First-principles data

At the HSE06 ΔSCF on r2SCAN+rVV10 geometries level, a C atom (in C2H6Al; bonded to 3 H and Al; C-Al 1.99 Å) of the adsorbed product of the step O-H* + AlMe3 → O-AlMe2* + CH4 on hydroxylated bixbyite Y<sub>2</sub>O<sub>3</sub>(111) substrate with 3.1 × 10¹⁴ bridging OH groups/cm² (adsorption density 0.52 nm⁻²) (remark: not checked against measurements; the product may have lower forms) shows a C 1s core-level shift (CLS) referenced to C coordinated by 3 H and Al in the free AlMe3 molecule of -1.97 eV. At the LAK on r2SCAN geometries level, an In atom (bonded to 6 O; 2.64 Å from the defect) at interstitial H (charge -1; as a hydroxyl; nearest metals In at 2.4 Å, Ga at 2.4 Å, In at 2.6 Å, In at 2.6 Å and In at 3.1 Å) in a-InGaO (In:Ga = 2:1) (remark: such values missed their lab check, which had only other elements; a learned potential made the glass; metals trap two of the electrons, and in HSE06 such forms are almost never as stable as charge +1; includes a lasting rearrangement of the glass) shows a quadrupole coupling constant C_Q of ¹¹⁵In of 264 MHz. According to RPBE ΔSCF on r2SCAN+rVV10 geometries, a C atom (bonded to H, 2 C and Pt) of intact adsorbed Pt(MeCp)Me3 on bare Co(0001) surface (adsorption density 1.19 nm⁻²) (remark: its lab check passed, but had no case like this; at best metastable, as a reacted form is lower) has a binding energy of the C 1s photoemission line (zero at the Fermi level, calibrated using one measured line) of 284.78 eV. According to r2SCAN, Cu on Zn's site next to a vacancy of Zn in wurtzite ZnO in P63mc (net spin 4 μB at charge +1 and 3 μB at charge 0) (remark: the spin is unsure; one charge would lose its carrier to a band; this method missed its lab check) has an E(1+/0) - E<sub>VBM</sub> of -0.13 eV and an E<sub>CBM</sub> - E(1+/0) of 1.39 eV.